DFT results

With SevenNet-l3i5+D3(BJ) (machine-learned potential), we obtain for Sb replacing N (site 2 of 4) in AlGa$_{5}$N$_{4}$As$_{2}$ (Cm, #8) (1 out of 12) a substitution energy of 1.9 eV. With GGA-PBEsol, we obtain for Hg replacing Al in AlIn$_{2}$As$_{3}$ (Cm, #8) (1 out of 5) (remark: doubtful) a substitution energy of 1.5 eV. Calculations on Al replacing B (site 2 of 2) in Ga$_{2}$InB$_{2}$As$_{5}$ (R3m, #160) (1 out of 8) with optB86b-vdW (remark: doubtful: it includes the strain energy of another functional's geometry) yield a substitution energy of -2.0 eV. Calculations on O replacing C in TaHfCN (P3m1, #156) (1 out of 9) with HSE yield a substitution energy of -2.1 eV. Calculations on Sb substituting for Si in ZnIn6SiN8 (P-42m) (1 in 4) with PET-OMat-S (machine-learned potential) yield a substitution energy of 3.6 eV. With PET-OMAD-S (machine-learned potential), we obtain for Ru substituting for Si in Co3Si (P63/mmc) (1 in 6) a substitution energy of 1.9 eV. Calculations on P substituting for As in RuPdAs (F-43m) (1 in 16) with HSE yield a substitution energy of -0.7 eV. With DFT-LDA, we obtain for In substituting for Si (site 1 of 5) in Sn3Si5Ge8 (P3m1) (1 in 15) (remark: doubtful: it includes the strain energy of another functional's geometry) a substitution energy of 0.3 eV.